{"formula": "CuPt-ordered AlGaAs2", "sg": "R3m", "xc": "HSE", "computed energy gap [eV]": 1.74}
{"formula": "ordered Ba0.25Sr0.75InAs0.5P0.5", "sg": "I4mm", "case": "1 + 1 superlattice", "xc": "HSE", "computed energy gap [eV]": 0.00}
{"formula": "TiMg2GeO6", "sg": "C2/m", "case": "1 + 1 superlattice", "xc": "DD-PBE0", "computed energy gap [eV]": 4.27}
{"formula": "GeS2", "sg": "P42/nmc", "experiment": "GeS2 (amorphous): optical gap 3.2 eV (298 K, approximate)", "xc": "r²SCAN", "computed energy gap [eV]": 1.60}
{"formula": "MgCaGeSiN4", "sg": "P1", "case": "2 + 2 superlattice", "xc": "HSE", "computed energy gap [eV]": 4.30}
{"formula": "CdHgO2", "sg": "Pmma", "case": "1 + 1 superlattice", "xc": "r²SCAN+D4", "computed energy gap [eV]": 0.00}
{"formula": "B1 CdO", "experiment": "band gap 0.84 eV (rocksalt, 300 K, indirect)", "xc": "PBEsol+D3", "computed energy gap [eV]": 0.00}
{"formula": "Ag4Si2TeSSe4", "sg": "Cm", "case": "1 + 1 superlattice", "xc": "HSE", "computed energy gap [eV]": 1.77}
{"formula": "BiInMnHf6", "sg": "P-6", "xc": "PBEsol+DMFT", "computed energy gap [eV]": 0.00}
{"formula": "A15 Mo3Si", "sg": "Pm-3n", "experiment": "band gap 0 eV (a metal, no gap)", "xc": "HSEsol", "computed energy gap [eV]": 0.00}
{"formula": "Pd2V", "sg": "Immm", "xc": "PBEsol+DMFT", "computed energy gap [eV]": 0.00}
{"formula": "TiBrClI2", "sg": "Cmmm", "case": "2 + 2 superlattice", "xc": "MS-B86bl", "computed energy gap [eV]": 0.70}